We ran r2SCAN + T-matrix and Boltzmann transport on the F_C defect in 4H-silicon carbide (polytype 4H, site C_h, q = +3, carrier scattering excluded, direction-averaged) (remark: this method missed its lab check on dopants that give free carriers; the defect's scattering is probably a little low; rough, as it's largely extrapolated to long waves; rough, as a distortion around the defect is nearly unstable) and found that its lattice thermal conductivity κL (300 K, 1e21 defects/cm³) is 65.4 W/m·K.